DFT results

compound & symmetry & case & method & result & experiment \\
\hline
indium monophosphide(001) slab & P4$_2$/mnm & 14.6 Å thick film & WC & ionization energy 5.06 eV & InP (F-43m): ionisation energy = 5.7 eV (sum of gap and electron affinity) \\
YNb2Ru3 & P4/mmm & (110) surface, 4.4 Å film & r2SCAN+SOC & work function 3.96 eV & - \\